compound  space group  case  method  remark  result  observed
NiCo$_{4}$WSi$_{9}$  R3m  uniaxially strained by -1.2% along [1$\bar{1}$00]  HISS  -  calculated E$_{g}$ 0.00 eV  -
TaBiPb$_{2}$O$_{6}$  C2/m  -  SCAN  -  conduction-band effective mass 0.45 m_0  -
MnCdAl2  I4/mmm  -  PBEsol+DMFT  -  largest long-lived d-shell local moment in the paramagnetic state 2.069 Bohr magnetons; maximum instantaneous local moment of a d shell 2.663 Bohr magnetons  -
TlAg$_{2}$CsSe$_{2}$  P$\bar{3}$m1  -  DFT (r2SCAN)  -  atomic volume 29.3 A^3/atom  -
Lu3AlO  Pm-3m  -  MACE-MPA-0 (machine-learned potential)  -  polycrystalline P-wave velocity 4.033 km/s; transverse wave speed c$_{T}$ in a polycrystalline solid 2.345 km/s; θ$_{D}$ from elastic constants 283.7 K  -
AlNbTiC  P$\bar{3}$m1  -  DFT (PBEsol)  -  atomic volume 14.0 A^3/atom  -
AlGa$_{2}$B$_{2}$P$_{5}$  R3m  R3m-type order, 43% pairs of dissimilar atoms  DFT (r2SCAN)  -  configurational energy relative to the ordered R3m structure containing 14% unlike pairs 13.34 meV atom⁻¹  -
In$_{6}$Co  P4/mmm  uniaxially strained by +2% along [100]  BEEF-vdW  -  DOS near E$_{F}$ (about ±0.2 eV) 0.625 states/eV per atom  -
ZnBa$_{3}$As$_{2}$O  P4/mmm  at a pressure of 2 GPa  GLLB-SC  -  calculated E$_{g}$ 1.47 eV  -
delta-GaSe  P6$_{3}$mc  shear strain of +4.5% between the [1$\bar{1}$00] and [11$\bar{2}$0] directions  r²SCAN+D3(BJ)  -  average nearest-neighbor distance ⟨d$_{NN}$⟩ 2.436 angstrom; minimum first-shell coordination distance d$_{min}$ of Se 2.441 angstrom; distance from selenium to the furthest atom in its first coordination sphere 2.473 angstrom  -
AuCoTi$_{4}$  P4/mmm  -  SevenNet-0 (machine-learned potential)  -  G$_{VRH}$ 29.42 GPa; E$_{Hill}$ 82.95 GPa; elastic stiffness constant C$_{11}$ 184.2 GPa; elastic stiffness constant C$_{12}$ 131.3 GPa; elastic stiffness constant C$_{13}$ 143.0 GPa; elastic stiffness constant C$_{33}$ 177.2 GPa  -
WPbO$_{4}$  I4$_{1}$/amd  -  vdW-DF2  -  elastic stiffness constant C$_{13}$ 45.18 GPa; elastic stiffness constant C$_{33}$ 116.4 GPa; elastic stiffness constant C$_{44}$ 14.37 GPa; Poisson's ratio (Voigt–Reuss–Hill average) 0.388; polycrystalline P-wave velocity 3.497 km/s; transverse wave speed c$_{T}$ in a polycrystalline solid 1.497 km/s  -
GaCl$_{3}$  P$\bar{1}$  at a pressure of 2 GPa  rev-vdW-DF2  -  median energy of optical excitations 8.607 eV  -
SrAlGe  P-6m2  -  DFT (r2SCAN)  -  atomic volume 25.5 A^3/atom  -
Cu$_{3}$Na$_{3}$P$_{2}$S$_{8}$  P1  -  hybrid DFT (HSE06)  -  atomic volume 20.6 A^3/atom  -
GeI$_{3}$  R$\bar{3}$  under biaxial strain of -3% in the (10$\bar{1}$0) plane  r²SCAN+D3(BJ)  -  calculated E$_{g}$ 2.01 eV  -
β-PbO  Pbcm  -  revTPSS  -  calculated E$_{g}$ 2.01 eV  band gap = 2.7 eV (β-PbO massicot, orthorhombic)
GeSi$_{5}$  C222  under biaxial strain of -1.5% in the (001) plane  hybrid DFT (HSE06)  -  lattice constant a 5.386 angstrom; lattice parameter b 16.16 angstrom; cell parameter along the c axis 5.529 angstrom; volumetric mass density 2.940 g/cm^3; average nearest-neighbor distance ⟨d$_{NN}$⟩ 2.346 angstrom; minimum first-shell coordination distance d$_{min}$ of Ge 2.376 angstrom  -
InB$_{4}$P$_{2}$As$_{3}$  Imm2  -  GFN1-xTB (tight binding)  doubtful: it relaxed to a cell whose proportions differ from the given one's by over 8%  G$_{VRH}$ 79.23 GPa; E$_{Hill}$ 194.0 GPa; Poisson's ratio (Voigt–Reuss–Hill average) 0.224; calculated Vickers hardness (empirical relation) 11.96 GPa; polycrystalline P-wave velocity 6.552 km/s; transverse wave speed c$_{T}$ in a polycrystalline solid 3.906 km/s  -
Ga2AlN2Sb  P63mc  at 1 GPa  r²SCAN+D3(BJ)  -  lattice constant a 3.136 angstrom; cell parameter along the c axis 22.36 angstrom; volumetric mass density 5.515 g/cm^3; average nearest-neighbor distance ⟨d$_{NN}$⟩ 2.042 angstrom; minimum first-shell coordination distance d$_{min}$ of Ga 1.931 angstrom; distance from gallium to the furthest atom in its first coordination sphere 1.940 angstrom  -
VGaF3  Pm-3m  +2% biaxial strain in the (001) plane, other dimensions held  DFT (r2SCAN)  -  magnetic moment 0.00 μ_B/atom  -
Ni$_{4}$Fe$_{3}$W  I4/mmm  at a pressure of 2 GPa  DFT (r2SCAN)  -  DOS near E$_{F}$ (about ±0.2 eV) 0.608 states/eV per atom; spin polarization near the Fermi level -17.58 %; largest local spin magnetic moment μ$_{spin}$ 2.947 Bohr magnetons  -
Ga$_{2}$Ni$_{3}$Se$_{2}$  R$\bar{3}$m  -  PET-OMat-S (machine-learned potential)  -  G$_{VRH}$ 38.29 GPa; E$_{Hill}$ 98.84 GPa; elastic stiffness constant C$_{11}$ 132.6 GPa; elastic stiffness constant C$_{12}$ 59.14 GPa; elastic stiffness constant C$_{13}$ 52.48 GPa; elastic stiffness constant C$_{33}$ 117.1 GPa  -
Ni$_{12}$PtFe$_{3}$  P4/mmm  -  PET-OMat-S (machine-learned potential)  -  B$_{0}$ 182 GPa  -
NiHf$_{4}$Sb  P4/mcc  -  DFT (PBEsol)  -  atomic volume 19.6 A^3/atom  -
BiIn2YTe6  Cm  -  r²SCAN+D3(BJ)  -  average of the 6 shortest interatomic distances from the Y site 3.088 angstrom  -
MgFeSn2O6  R3  -  DFT (PBEsol)  -  magnetic moment 0.41 μ_B/atom  -
SnPtS2Te2  Imm2  -  DFT (r2SCAN)  -  lattice constant a 7.663 angstrom; lattice parameter b 7.843 angstrom; cell parameter along the c axis 10.65 angstrom; volumetric mass density 6.569 g/cm^3; average nearest-neighbor distance ⟨d$_{NN}$⟩ 2.560 angstrom; minimum first-shell coordination distance d$_{min}$ of Sn 2.597 angstrom  -
Ni4Sn3Sb  Cm  -  SG4  -  DOS near E$_{F}$ (about ±0.2 eV) 0.474 states/eV per atom  -
Ni2AuAl  P4/mmm  -  RPA@r²SCAN  doubtful: it includes the strain energy of another functional's geometry  formation enthalpy -0.28 eV per atom  -
ordered SnCdSe$_{0.5}$Te$_{1.5}$  I4/mmm  -  DFT (r2SCAN)  -  formation enthalpy -0.36 eV per atom  -
FeCN$_{2}$  P$\bar{6}$m2  -  AM05  -  magnetic moment 0.00 μ_B/atom  -